DFT results

HISS run on wurtzite gallium nitride, Zn–vacancy complex (Zn(Ga)–V(Ga)), spin magnetic moments of 3 and 2 μB in charge states -1 and -2, respectively (remark: the spin is unsure; the pair isn't bound at some charges; from an extrapolated curve; such barriers missed their lab check, and real ones can be far lower) finished: classical capture barrier from the configuration-coordinate curves (electron capture at charge -1) = 0.52 eV, classical capture barrier from the configuration-coordinate curves (hole capture at charge -2) = 0.90 eV
HISS run on zinc-blende CdTe [F-43m], Ti on Cd's site, net spin 1 μB at charge +1 and 2 μB at charge 0 (remark: such barriers missed their lab check, and real ones can be far lower) finished: classical capture barrier from the configuration-coordinate curves (electron capture at charge +1) = 0.84 eV, Marcus capture barrier (electron capture at charge +1) = 0.75 eV, classical capture barrier from the configuration-coordinate curves (hole capture at charge 0) = 0.06 eV, Marcus capture barrier (hole capture at charge 0) = 0.06 eV
HISS run on quartz (silica) [P3221, #154], F–Hf complex (F(O)–Hf(Si)), total spin moment of 1 μB in the 0 charge state and 0 μB in the -1 charge state, with a metastable structure in the 0 charge state (remark: one charge is never the lowest (negative U); it has rearranged away from the named sites; one vibration describes it poorly; such barriers missed their lab check, and real ones can be far lower) finished: classical capture barrier from the configuration-coordinate curves (electron capture at charge 0) = 0.11 eV, Marcus capture barrier (electron capture at charge 0) = 0.13 eV
DD-r2SCAN run on monoclinic ZrO2 [P21/c], Ag on Zr's site, net spin 1 μB at charge 0 and 0 μB at charge -1 (remark: one charge is never the lowest (negative U); the same atoms are lower as another defect; such barriers missed their lab check, and real ones can be far lower) finished: classical capture barrier from the configuration-coordinate curves (electron capture at charge 0) = 2.09 eV, Marcus capture barrier (electron capture at charge 0) = 1.72 eV
r2SCAN run on disilicon dinitride oxide [Cmc21, #36], C substitutional on N (C(N)), spin magnetic moments of 1 and 0 μB in charge states 0 and -1, respectively (remark: such barriers missed their lab check, and real ones can be far lower) finished: classical capture barrier from the configuration-coordinate curves (electron capture at charge 0) = 1.89 eV, Marcus capture barrier (electron capture at charge 0) = 1.85 eV, Marcus capture barrier (hole capture at charge -1) = 0.34 eV
HSE06 run on beta-silicon nitride, Al–Si complex (Al(Si)–Si(N)), N site in a shell of 3 Si, mean radius 1.73 Å, charge states +3 and +2 with net moments of 1 μB and 0 μB respectively, the +2 state being metastable (remark: one charge is never the lowest (negative U); such barriers missed their lab check, and real ones can be far lower) finished: classical capture barrier from the configuration-coordinate curves (hole capture at charge +2) = 0.08 eV, Marcus capture barrier (hole capture at charge +2) = 0.08 eV
HSE06 run on α-alumina [R-3c, #167], Au substitutional on Al (Au(Al)), spin magnetic moments of 2 and 1 μB in charge states 0 and -1, respectively (remark: the carrier changes its orbital on the way; from an extrapolated curve; such barriers missed their lab check, and real ones can be far lower) finished: classical capture barrier from the configuration-coordinate curves (electron capture at charge 0) = 1.77 eV
HSE06 run on cubic gallium arsenide, Pd substitutional on Ga (Pd(Ga)), spin magnetic moments of 2 and 1 μB in charge states -1 and -2, respectively (remark: the spin is unsure; from an extrapolated curve; such barriers missed their lab check, and real ones can be far lower) finished: classical capture barrier from the configuration-coordinate curves (electron capture at charge -1) = 0.02 eV, classical capture barrier from the configuration-coordinate curves (hole capture at charge -2) = 1.44 eV
DD-r2SCAN run on InGaZnO4 [P2/m], Al on Zn's site next to a vacancy of Zn, with its cations ordered, net spin 1 μB at charge 0 and 0 μB at charge -1 (remark: one charge is never the lowest (negative U); the carrier changes its orbital on the way; such barriers missed their lab check, and real ones can be far lower) finished: classical capture barrier from the configuration-coordinate curves (electron capture at charge 0) = 0.19 eV, Marcus capture barrier (electron capture at charge 0) = 0.30 eV, Marcus capture barrier (hole capture at charge -1) = 0.01 eV
HSE06 run on bixbyite indium oxide [Ia-3, #206], H–O complex (H(i)–O(i)), spin magnetic moments of 1 and 0 μB in charge states 0 and -1, respectively (remark: one charge is never the lowest (negative U); such barriers missed their lab check, and real ones can be far lower) finished: classical capture barrier from the configuration-coordinate curves (electron capture at charge 0) = 0.02 eV, Marcus capture barrier (electron capture at charge 0) = 0.01 eV
DD-r2SCAN run on 4H-silicon carbide [P63mc, #186], P–H complex (P(C)–H(i)), at the k site of the C sublattice, magnetization 0 μB (charge state +2) and 1 μB (charge state +1), metastable geometry in charge state +1 (remark: one charge is never the lowest (negative U); it has rearranged away from the named sites; the pair isn't bound at some charges; from an extrapolated curve; such barriers missed their lab check, and real ones can be far lower) finished: classical capture barrier from the configuration-coordinate curves (electron capture at charge +2) = 0.05 eV, Marcus capture barrier (electron capture at charge +2) = 0.03 eV
DD-r2SCAN run on zinc-blende BN, Zn on B's site, net spin 1 μB at charge 0 and 0 μB at charge -1 (remark: from an extrapolated curve; such barriers missed their lab check, and real ones can be far lower) finished: classical capture barrier from the configuration-coordinate curves (hole capture at charge -1) = 0.52 eV